[PBEsol] monoclinic As2 Ge1 O1 Si1 in P2_1: hole mass (harmonic mean over directions) = 0.466 m_e
[rVV10] hexagonal B1 N1 in P6_3/mmc, (0001) biaxial strain, ε∥ = +1%, ε⊥ = 0 (remark: doubtful): hole mass (harmonic mean over directions) = 1.176 m_e
[PBEsol] monoclinic Al1 B1 Ga2 N4 in Pm (remark: doubtful): hole mass (harmonic mean over directions) = 0.563 m_e
[PBEsol] Ga1 N1, (0001) plane strained biaxially by +1%: hole mass (harmonic mean over directions) = 0.339 m_e, energy relative to the unstrained cell = 2.758 meV/atom, mean in-plane stress, positive in tension = 4.093 GPa; vs experiment: unstrained Ga1 N1 (hexagonal, P63mc): hole mass 0.8 m_e (300 K)
[LDA] triclinic Ge2 Pb1 Se1 Te2 in P1 (remark: doubtful): hole mass (harmonic mean over directions) = 0.196 m_e
[LDA] monoclinic Al8 As7 Sb1 in Pm, +2.4% axial strain along [010] at fixed cross-section: hole mass (harmonic mean over directions) = 0.271 m_e
[r²SCAN+rVV10] Li2NbBiO6 in R3: hole mass (harmonic mean over directions) = 2.059 m_e
[rev-vdW-DF2] monoclinic Mo3 Se2 Te6 W1 in Pm: hole mass (harmonic mean over directions) = 1.390 m_e
[AM05] Mo2S3Se, sheet (remark: doubtful): hole mass (harmonic mean over directions) = 0.595 m_e
[GLLB-SC] monoclinic Ge3 O8 Si1 in C2, (001) plane strained biaxially by +2%: hole mass (harmonic mean over directions) = 3.365 m_e
[PBE] trigonal Mo1 S7 Se1 W3 in P3m1, -1.5% axial strain along [1-100] at fixed cross-section: hole mass (harmonic mean over directions) = 0.874 m_e
[PBE] monoclinic C2 N2 S2 Sr1 in C2/c (remark: doubtful): hole mass (harmonic mean over directions) = 1.587 m_e